{"formula": "amorphous 2:1:3 indium-gallium-zinc oxide", "case": "24 In atoms, quenched sample no. 4, free of defects", "xc": "DFT-r2SCAN", "remark": "not checked against measurements; a learned potential made the glass", "one-sigma scatter of initial-state 1s BE shifts among In atoms [eV]": 0.30, "minimum initial-state In 1s binding energy shift relative to the mean [eV]": -0.75, "highest initial-state In 1s binding energy minus the mean for the same atoms [eV]": 0.53}